Computed values

HSE run on Al2B3N5 in Imm2, #44 finished: computed smallest direct gap = 4.646 eV
HSE run on ordered In0.4Al0.6Sb in R-3m, #166 finished: computed band gap = 0.00 eV